Calculated properties

Q: What does r2SCAN give for Ag2BiSnO6(001) [No. 5]?
A: The ionization potential is 6.95 eV.

Q: What does r²SCAN+rVV10 give for Sn2Ge2Sb5 [No. 156]?
A: The net magnetization is 0.00 μ_B/atom.

Q: What does r²SCAN+rVV10 give for HgZn2O3 [Pc]?
A: The atomic volume is 13.1 Å³/atom.

Task: estimate the r²SCAN+U result for MnGa3O6 [No. 2].
Answer: calculated Eg 1.79 eV

Task: estimate the r²SCAN+rVV10 result for Mg3SnP2Se2 [P3m1].
Answer: ΔHf -0.83 eV/atom

Q: What does r2SCAN give for Co3Pd9Te8 [R32]?
A: The maximum on-site magnetic moment is 1.62 μB, the μ0M is 0.00 T, the modulus of the electron spin polarization P(EF) is 0.00 % and the ferromagnetic stabilization energy relative to the lowest competing magnetic order is -87 meV per magnetic atom.

Task: estimate the r2SCAN result for La2PdSiO6 [No. 12].
Answer: atomic volume 13.6 Å³/atom

Task: estimate the r2SCAN result for La8Be7AlGe4Si4 [P63mc].
Answer: density ρ 5.27 g/cm3, decomposition energy ΔEd (compound minus competing phases) 1 meV atom⁻¹, crystal binding energy relative to isolated atoms 4.67 eV/atom and DOS at the Fermi level 0.41 per eV per atom

Task: estimate the r2SCAN result for La3AgO5 [No. 12].
Answer: net magnetization 0.00 μ_B/atom

Q: What does r2SCAN give for Co2CuGe3 [No. 62]?
A: The density ρ is 8.18 g/cm3, the decomposition energy ΔEd (compound minus competing phases) is 65 meV atom⁻¹, the crystal binding energy relative to isolated atoms is 4.17 eV/atom and the DOS at the Fermi level is 0.34 per eV per atom.

Q: What does r2SCAN give for ScB [P-6m2] (remark: the magnetic order is undecided)?
A: The maximum on-site magnetic moment is 0.43 μB, the μ0M is 0.10 T, the modulus of the electron spin polarization P(EF) is 5 % and the ferromagnetic stabilization energy relative to the lowest competing magnetic order is 1 meV per magnetic atom.

Q: What does r2SCAN give for IrSi [No. 198]?
A: The ΔHf is -0.60 eV/atom.
In the lab, IrSi (Pnma) shows a formation enthalpy of -133.89 kJ/mol.